Calculated properties

h-BN, complex formed by a C-for-B substitution and antisite N on the B sublattice, at the measured lattice, charge 0, spin 1/2, about C1 symmetry, nucleus: N with 1 N at 1.40 Å and 2 B at 1.43 to 1.47 Å, 1.4 Å from the atom with the most spin by DD-PBE0 on HSE06 geometries → ¹⁴N isotropic hyperfine coupling constant -3.59 MHz, ¹⁴N anisotropic hyperfine constant b (A∥ = a + 2b) 2.59 MHz, quadrupolar coupling constant CQ for nitrogen-14 3.78 MHz, net unpaired spin inside the atomic Voronoi polyhedron 0.043 electrons
wurtzite AlN (P63mc), Be on Al's site next to Mg on Al's site, charge -1, spin 1/2, about Cs symmetry, nucleus: N with 1 Be at 1.85 Å and 3 Al at 1.87 to 1.88 Å, 2.77 Å from the atom with the most spin by r2SCAN on HSE06 geometries (remark: in a test radical the isotropic part was over 25% off the all-electron value) → ¹⁴N isotropic hyperfine coupling constant 15.9 MHz, ¹⁴N anisotropic hyperfine constant b (A∥ = a + 2b) 7.20 MHz
wurtzite GaN (P63mc, hexagonal), complex formed by a Fe-for-Ga substitution and interstitial Be, charge +2, spin 5/2, about Cs symmetry, nucleus: N with 1 Fe at 1.95 Å and 3 Ga at 1.95 to 1.96 Å, 1.95 Å from the atom with the most spin, mean of 2 alike by r2SCAN on HSE06 geometries (remark: in a test radical the isotropic part was over 25% off the all-electron value) → ¹⁴N isotropic hyperfine coupling constant 6.17 MHz, ¹⁴N anisotropic hyperfine constant b (A∥ = a + 2b) 1.08 MHz